orthorhombic Ti3S(010) [#63], 9.2 Å thick film | r2SCAN | DOS near EF (about ±0.2 eV): 0.971 states/eV per atom
monoclinic Si5GeC2Sn2 [#8] | r2SCAN | harmonic mean of the directional hole effective masses: 0.200 m₀ | ΔE_mix vs. Cm Si5Ge3Sn2 and Cm Si5C3Sn2: 3.845 meV per atom
tetragonal Pd5CdP [#123], point defect N(i)^{0}, 28-atom supercell, referenced to the pure elements | SCAN+rVV10 (remark: doubtful: it includes the strain energy of another functional's geometry) | formation energy E_f: 1.94 eV
MgRhCoSi [F-43m], (110) surface, 4.1 Å film | PBEsol | surface energy σ: 1.50 J m-2